| crystal | symmetry | functional | result |
|---|---|---|---|
| NaAg4Mn2Cl12 | P2/m, #10 | r²SCAN+U+rVV10 | mass density 3.66 g/cm³; ΔE vs. competing phases 43 meV per atom; total density of states (TDOS) at EF 0.34 per eV per atom |
| CdGeN2 | Pna21 | r2SCAN | mass density 6.74 g/cm³; ΔE vs. competing phases -7 meV per atom; energy of cohesion 3.74 eV atom⁻¹ |